First-principles data

r2SCAN predicts that CoGaRhZr [F-43m] has a d ln μ/d ln V of the magnetic moment μ of 1.23 and a bulk modulus B of 174 GPa.
r2SCAN gives Ti2Zr [Cmcm] a d ln μ/d ln V of the magnetic moment μ of 22.3 and a bulk modulus B of 88.5 GPa.
r2SCAN+U gives BaMn3O6 [C2/m] a d ln μ/d ln V of the magnetic moment μ of 0.38 and a bulk modulus B of 131 GPa.
r2SCAN predicts that NiPSiZr [P4/nmm] has a d ln μ/d ln V of the magnetic moment μ of -0.78 and a bulk modulus B of 159 GPa.
r2SCAN gives AlGd3O [Pm-3m] a d ln μ/d ln V of the magnetic moment μ of 0.08 and a bulk modulus B of 84.3 GPa.
r2SCAN+U gives Cr2AsO6 [P42/mnm] a d ln μ/d ln V of the magnetic moment μ of 0.60 and a bulk modulus B of 241 GPa.
r2SCAN gives CoNiTi6 [I4/mmm] a d ln μ/d ln V of the magnetic moment μ of 5.63 and a bulk modulus B of 125 GPa.
r2SCAN gives Fe6ZnGe [P-6m2] a d ln μ/d ln V of the magnetic moment μ of 0.70 and a bulk modulus B of 144 GPa.